{"compound": "ordered Hf0.5Zr0.5O2", "space_group": "Pc, no. 7", "system": "N-on-O substitution, polar orthorhombic phase, Hf and Zr in alternate (001) planes, charge 0, spin 1/2, on the O site with 2 Hf and 1 Zr at a mean 2.11 Å, about C1 symmetry, nucleus: Hf with 1 N at 2.10 Å and 6 O at 2.11 to 2.24 Å, 2.1 Å from the atom with the most spin", "method": "HSE", "remark": "this charge is never the stable one; the isotropic part lacks core polarization", "¹⁷⁷Hf principal hyperfine coupling constant (smallest in magnitude) [MHz]": -24.9, "¹⁷⁷Hf HFC principal value Aii (second largest in magnitude) [MHz]": -26.4, "hafnium-177 hyperfine interaction tensor eigenvalue farthest from zero [MHz]": -27.3}
{"compound": "cleavage of chlorine from surface-bound SiClF, with SiF and Cl both staying adsorbed, on Mo5Si3(110) terminated by silicon", "method": "r2SCAN+rVV10//rev-vdW-DF2", "remark": "the same calculation in rev-vdW-DF2 missed its lab check", "ETS − EIS, with the adsorbed reactant as initial state [eV]": 0.94}
{"compound": "clean InN (10-10) facet", "system": "reaction Mg (adatom) + In (top layer) → Mg (top layer) + In (adatom) (incorporation of an adatom), lateral cell area of 1.61 nm²", "method": "RPBE//r2SCAN+rVV10", "remark": "not checked against measurements", "incorporation energy (negative if favourable) [eV]": -1.32}
{"compound": "interstitial O in amorphous In-Ga-Zn-O with an In:Ga:Zn atomic ratio of 10:1:1", "system": "at a site where it rests at charge 0 as a peroxide ion, with O bonded to In at 2.24 Å, Ga at 2.26 Å, In at 2.27 Å, and O bonded to In at 2.14 Å, In at 2.29 Å", "method": "HSE06 (relaxed in HSE06)", "remark": "a learned potential made the glass; not checked against measurements, and a related check on crystals missed; one site in one model", "effective correlation energy U_eff [eV]": -0.65}
{"compound": "KRh2P2", "space_group": "I4/mmm", "system": "r2SCAN structure", "method": "GGA-PBEsol", "specific Sharvin conductance, (001) plane [×10¹⁵ S/m²]": 0.0846, "specific Sharvin conductance, (100) plane [×10¹⁵ S/m²]": 0.393, "specific Sharvin conductance, (110) plane [×10¹⁵ S/m²]": 0.386, "specific Sharvin conductance, (101) plane [×10¹⁵ S/m²]": 0.378, "specific Sharvin conductance, (111) plane [×10¹⁵ S/m²]": 0.379}
{"compound": "Co(MeCp)2 adsorbed on hydroxylated α-Al2O3(0001), with 15.3 bridging OH per nm²", "system": "coverage 0.73 per nm², intact", "method": "rev-vdW-DF2//r2SCAN+rVV10", "remark": "not checked against measurements", "ΔE_ads (negative means binding) [eV]": -0.70}
{"compound": "a-SiO2 with a surface OH coverage of 4.1 per nm²", "system": "reaction O-H* + Ru(EtCp)(dmpd) → O-Ru(dmpd)* + EtCpH (Ru(EtCp)(dmpd) = (2,4-dimethylpentadienyl)(ethylcyclopentadienyl)ruthenium), supercell area 1.45 nm², p_gas = 10 Pa", "method": "transition-state theory on rev-vdW-DF2//r2SCAN+rVV10", "remark": "this method missed its lab check on sticking probabilities; an approximate top, which may be no true saddle; one patch of a glass that a learned potential made; the saddle may be that of another motion; the slab has a lower form; with estimated vibrations", "log10 of net reaction events per site per second at 150 °C, disregarding competing reactions": -10.3, "log10 of net reaction events per site per second at 250 °C, disregarding competing reactions": -7.6, "log10 of net reaction events per site per second at 350 °C, disregarding competing reactions": -5.8, "log10 of net reaction events per site per second at 450 °C, disregarding competing reactions": -4.5}
{"compound": "Cu2O(100) with 5.6 bridging OH per nm² (a model of copper's native oxide)", "system": "reaction O-H* + HfCp(OMe)3 → O-Hf(C5H5)(OMe)2* + MeOH (HfCp(OMe)3 = (cyclopentadienyl)trimethoxohafnium), 1.43 nm² cell, gas at 10 Pa", "method": "transition-state theory on HSE06-D3(BJ)//r2SCAN+rVV10", "remark": "r2SCAN+rVV10 missed its lab check on sticking probabilities", "Arrhenius activation energy referenced to the adsorbed state at 250 °C [eV]": 0.11, "lg(k/s⁻¹) for the reaction starting from the adsorbed state, 250 °C": 12.3, "log10 kr (reverse reaction, kr in s⁻¹) at 250 °C": 9.7, "log10 of the fraction of impinging molecules that react at 250 °C": 0.0}
{"compound": "cleavage of the Si–O bond by H3PO4 in water for the Si(OH)2F-OSi(OH)3 cluster model of SiO2", "system": "3 additional explicit water molecules, 1 M etchant, associative mechanism", "method": "r2SCAN-D4/SMD//B3LYP-D4", "remark": "this method missed its lab check", "ΔG of the product complex vs. separated reactants (25 °C) [kJ/mol]": 22.0}
{"compound": "tetragonal (P42/nmc) Hf0.5Zr0.5O2 with La on 6.25% of the cation sites and compensating vacancies on 1.56% of the O sites", "system": "clamped to the polar phase's (111) plane at 0% biaxial strain, in its own lowest orientation, one quasi-random Hf15Zr15La2O63 cell", "method": "LDA", "remark": "the same calculation in r2SCAN+rVV10 missed its lab check; the tetragonal cell is distorted, and is tetragonal only on average", "mean static dielectric constant at fixed strain": 37.1, "static permittivity normal to the film at fixed strain, with its fourfold axis at about 55° to the film's normal": 36.2, "lowest principal low-frequency permittivity at constant strain, electronic plus ionic": 25.1, "intermediate principal static dielectric constant (strain-clamped)": 42.5, "highest principal static k value at fixed strain": 43.7}
{"compound": "GaAs", "system": "H-on-As substitution, q = -2, H relaxed off-site to a vacancy–interstitial-like geometry, no electron–phonon scattering, defect density 1e20 cm⁻³, T = 300 K, relaxation time approximation", "method": "PBEsol (partly with r2SCAN force constants) + T-matrix and Boltzmann transport", "remark": "the same calculation in r2SCAN missed its lab check on dopants that give free carriers; the defect's scattering is probably a little low; may not be converged in the phonon mesh; from a small supercell, whose images affect the defect strongly; rough, as an atom is too loosely held to be harmonic; rough, as it relaxed to another structure than r2SCAN's; that move may be an artifact of one k-point; rough, as its distortion may be an artifact of one k-point", "frequency below which phonons carry 50% of the heat [THz]": 1.9, "phonon mean-free-path threshold below which 50% of heat conduction occurs [nm]": 29}
{"compound": "AlN(0001) with Al on-top site coverages θ(OH) = 0.75 and θ(H2O) = 0.25", "system": "band of the torsion of OH2 bonded to Al (mixed with the Al-O stretch of OH bonded to Al; bend of OH bonded to Al; one mode per cell), A_cell = 1.0 nm²", "method": "GGA-PBEsol", "remark": "the slab has an unscreened polarization field", "harmonic frequency [cm⁻¹]": 799}
{"compound": "aqueous Si-Si cleavage reaction between HF and the Si(SiH3)F2-SiH3 cluster model of silicon", "system": "4 additional explicit water molecules, 1 M etchant, associative mechanism", "method": "r2SCAN-D4/SMD//B3LYP-D4", "remark": "this method missed its lab check", "Gibbs free energy of the reactant complex relative to the separated reactants at 25 °C [kJ/mol]": 22.4, "G(TS1) − G(separated reactants) for Si–F bond formation with H transfer at 25 °C [kJ/mol]": 22.8, "Gibbs free energy of the intermediate (adduct) relative to the separated reactants at 25 °C [kJ/mol]": 9.5, "second transition-state free energy at 25 °C for silicon–silicon bond cleavage with 2 hydrogen transfers, referenced to infinitely separated reactants [kJ/mol]": 60.0, "ΔG of the product complex vs. separated reactants (25 °C) [kJ/mol]": -98.6}
{"compound": "amorphous Si3N4 surface with 4.3 NH2 nm⁻² and 4.3 NH nm⁻²", "system": "reaction [C6H4N3]* + HfCl4 → Cl* + [C6H4N3]HfCl3 at a full inhibitor layer of benzotriazole (bound by benzotriazole + NH2* → C6H4N3* + NH3; 3.4 per nm²), supercell area 1.16 nm², p_gas = 10 Pa", "method": "transition-state theory on r2SCAN+rVV10", "remark": "not checked against measurements; its edge-sharing tetrahedra may be unusually reactive; one patch of a glass that a learned potential made; the slab has a lower form; with estimated vibrations", "log10 of net reaction events per site per second at 150 °C, disregarding competing reactions": -16.9, "log10 of net reaction events per site per second at 250 °C, disregarding competing reactions": -14.0, "log10 of net reaction events per site per second at 350 °C, disregarding competing reactions": -12.0}
{"compound": "rutile-phase TiO2 containing 2 Al in place of Ti and 1 vacant O site per 16 formula units", "system": "lowest arrangement found, (001) film at -1% biaxial strain, space group Fmm2", "method": "DD-PBE0 on r2SCAN+rVV10 geometries", "remark": "not checked against measurements; the rutile cell can't hold a distortion that may lower it", "theoretical band-gap energy [eV]": 3.31}
{"compound": "gaseous WOF4(NCMe)", "system": "NCMe: acetonitrile", "method": "PBE0-D3(BJ)", "dipole moment μ [D]": 8.05, "E_HOMO [eV]": -10.38, "theoretical HOMO-LUMO separation [eV]": 7.57, "ZPE [kJ/mol]": 157.2, "S° at T = 298 K [J/(mol K)]": 461, "harmonic wavenumber of the strongest infrared band [cm⁻¹]": 675}
{"compound": "amorphous In-Ga-Zn oxide (In:Ga:Zn = 1:1:2)", "system": "In atom (bonded to 6 O; 3.51 Å from the defect) at an O vacancy (charge 0; the missing O was bonded to 2 Ga and 1 Zn; nearest metals Ga at 1.4 Å, Ga at 1.4 Å, Zn at 2.1 Å, In at 3.1 Å and Zn at 3.2 Å)", "method": "LAK on r2SCAN geometries", "remark": "such values missed their lab check, which had only other elements; a learned potential made the glass", "¹¹⁵In quadrupolar coupling constant C_Q [MHz]": 188}
{"compound": "Cl-terminated Si(100)-(2×1) (one Cl per dimer atom)", "system": "C atom (in C4H8O; bonded to 2 H and 2 C; one of 2 alike) of reacted butanal (inserted into a surface Si-Si bond), adsorbed at an areal density of 0.85/nm²", "method": "r2SCAN+rVV10", "remark": "other products may be lower", "min. C-H bond distance [Å]": 1.09, "max. C-H bond distance [Å]": 1.10, "minimum C–C bond length [Å]": 1.52, "longest C–C bond length [Å]": 1.53, "perpendicular height above the outermost heavy atom of the adsorbate-free substrate [Å]": 1.8}
{"compound": "splitting of surface-bound AlBr into adsorbed aluminum and bromine atoms on Mo(111)", "method": "RPBE//rev-vdW-DF2", "ETS − EIS, with the adsorbed reactant as initial state [eV]": 0.06, "ETS relative to the gas-phase reactant [eV]": -3.08}
{"compound": "gas-phase EI fragmentation pathway GeF2Cl2 + e⁻ → GeFCl2 + F⁺ + 2e⁻", "method": "r2SCAN-D4//ωB97X-D3(BJ)", "remark": "not checked against measurements", "0 K thermochemical limit for the reaction [eV]": 22.59}
{"compound": "the aqueous cleavage of the Si-O bond of Si(OSiH3)2(OH)-OSiH3 (a cluster model of SiO2) by NH3", "system": "3 further explicit waters, etchant at 1 mol/L, associative path", "method": "ωB97M-V/SMD//B3LYP-D4", "remark": "this method missed its lab check", "gas-phase electronic contribution to ΔG‡ at 25 °C [kJ/mol]": -6.9, "continuum solvation contribution to ΔG‡ at 25 °C [kJ/mol]": 31.1, "vibrational zero-point term in the activation Gibbs energy at T = 25 °C [kJ/mol]": 15.4, "thermal enthalpy correction to ΔG‡ (excluding ZPE) at 25 °C [kJ/mol]": -12.5, "−TΔS contribution to ΔG‡ at 25 °C [kJ/mol]": 86.1}
{"compound": "Ti3AlC(001)/a-HfO2/Ti3AlC(001) stack", "system": "Al atom (bonded to 1 O at 1.83 Å and 6 Ti at 2.71 to 3.16 Å; in the electrode's outer plane) in a stack", "method": "LAK ΔSCF on r2SCAN geometries", "remark": "atoms' shifts narrowly missed their lab check; one small model of the interface; the stack's own moments are left out; the frozen core made Al's shifts 12% off in test molecules", "ΔBE (Al 2p, vs. electrode-interior mean) [eV]": 0.49}
{"compound": "α-Ti", "system": "interstitial F diffusion, path: the lowest for long-range travel", "method": "r²SCAN", "remark": "the same calculation in PBEsol missed its lab check", "minimum eigenvalue of ΔPij = Pij(saddle) − ⟨Pij(ground state)⟩, averaged over orientations, P being the elastic dipole tensor (positive for expansion) [eV]": 3.2, "middle eigenvalue of ΔP = P_saddle − ⟨P_ground state⟩, with ⟨ ⟩ the average over orientations (positive for lattice expansion) [eV]": 5.2, "largest principal value of the saddle-point elastic dipole tensor relative to the orientationally averaged ground-state dipole tensor (positive for lattice expansion) [eV]": 5.3}
{"compound": "HCl adsorbed on bare W(110)", "system": "coverage 0.88 per nm², reacted: split into Cl (on W) and H (on W), 1 Cl-H bond opened", "method": "vdW-DF2", "remark": "the same calculation in r2SCAN+rVV10 missed its lab check; other products may be lower", "reactive adsorption energy relative to the gas-phase molecule (negative = exothermic) [eV]": -2.22}
{"compound": "bixbyite In2O3", "space_group": "Ia-3", "system": "Si on In's site, charge +1, on the In site with 6 O at 2.18 Å, atom: O with 1 Si at 1.86 Å and 3 In at 2.22 to 2.31 Å, 1.9 Å from the defect", "method": "PBEsol ΔSCF on r2SCAN geometries", "remark": "such values missed their lab check", "O 1s core-level shift relative to the perfect crystal [eV]": 0.49}
{"compound": "CCHCHCHC(C)CHC adsorbed on Ru(0001) precovered with 3.9 CO per nm²", "system": "1.02 nm² cell", "method": "optB88-vdW//rev-vdW-DF2", "remark": "the same calculation in rev-vdW-DF2 missed its lab check on clean surfaces", "E_form using CH4 gas and H2 gas as references [eV]": 7.55, "adsorption energy difference from the bare surface (positive if weaker) [eV]": 0.01}
{"compound": "adatom of H on the S face on free-standing monolayer MoSSe (Janus 2H)", "method": "HSE", "remark": "such values missed their lab check", "(+1/0) level relative to the valence band maximum [eV]": 1.37, "(+1/0) level's depth below the conduction band minimum [eV]": 0.74, "(+1/0) charge transition level relative to the vacuum level [eV]": -4.70}
{"compound": "thermal ALD of iridium from cyclopentadienylbis(ethylene)iridium(I) and O2 on Ir(111)", "system": "doses: 10 Pa for 2 s then 100 Pa for 10 s, with 5 s purges", "method": "a mean-field microkinetic model on rev-vdW-DF2 (worse than guessing on published processes)", "remark": "this model missed its lab check; the model has no sink for the precursor's carbon, so any that stays limits growth; rests on which adsorbates are assumed to crowd each other; the precursor may go on decomposing, so the real window may end far lower; the film may be impure", "lower bound of the atomic layer deposition temperature window, scanned over 50–400 °C [°C]": 225}
{"compound": "perovskite SrTiO3 with 1 Ba for Sr in 4 formula units", "system": "(001) film at 0% biaxial strain, space group Pm", "method": "LDA", "remark": "not checked against measurements; for one orientation of the dopants; its symmetry isn't settled", "deformation energy vs. the unstressed lattice [meV per formula unit]": 0.0, "average in-plane normal stress (positive in tension) [GPa]": -0.1}
{"compound": "appearance of N⁺ from gas-phase NH under electron impact (co-products: H + 2 e⁻)", "method": "PBE0-D3(BJ)//ωB97X-D3(BJ)", "remark": "not checked against measurements", "0 K thermochemical limit for the reaction [eV]": 18.16}
{"compound": "orthorhombic antipolar polymorph of Hf0.5Zr0.5O2 with Pbca symmetry", "system": "-1% biaxial strain relative to the polar phase's (111) plane, lowest-energy orientation for this phase, one Hf16Zr16O64 SQS cell", "method": "HSE06 on r2SCAN+rVV10 geometries", "remark": "not checked against measurements", "energy relative to the polar orthorhombic Pca2_1 film [meV per formula unit]": -14.3}
{"compound": "MoF6 on clean β-Mo2N(001)", "system": "molecular adsorption, coverage 0.69 nm⁻²", "method": "vdW-DF2", "remark": "partly dissociated, with a bond stretched by over 18%; the surface is metastable, as it has a lower form", "shortest Mo–Mo adsorbate–surface bond [Å]": 2.70}